Formula, Case, Theory, Remark, Shortest adsorbate–surface F–Ta distance [Å]
HF on the clean Ta-terminated (0001) surface of θ-TaN, "coverage 1.12 per nm², reacted: split into F (on Ta) and H (on Ta), 1 F-H bond opened", vdW-DF2, "the surface is metastable, as it has a lower form", 2.25